First-principles data

## ZrAs2 (I4/mcm), (112) face
r²SCAN results
WF: 4.5 eV

## Hf4Ge7MoF32 (Pm), (101) face
r2SCAN+rVV10 results
specific surface energy: 0.2 J/m^2

## Sr4ScIrSb2O12 (R-3)
r²SCAN results
net magnetization: 0.0 Bohr magnetons per atom

## Ca2Zr3O8 (R-3m), (0001) face
r²SCAN results
ionization potential: 4.5 eV

## KY2Th6Al14Te2 (R-3m)
r²SCAN results
Young's modulus E: 113 GPa

## Mg2Ga4O2S5Cl2 (P-3m1)
r²SCAN results
average volume per atom: 19 Å3/atom

## Cr2ZrTe4 (C2/m)
r2SCAN+rVV10 results
mass density: 6.37 g/cm^3
formation energy with respect to competing phases: 35 meV per atom
crystal binding energy relative to isolated atoms: 4.00 eV per atom
total DOS at the Fermi energy: 0.37 per eV per atom

## SrY11Zn2S10 (P21/m)
r²SCAN results
net magnetization: 0.0 Bohr magnetons per atom